compound, symmetry, functional, magnetic moment [μB/atom]
Cu3VTe2Se2, "Cmm2, orthorhombic", DFT-r2SCAN, 0.00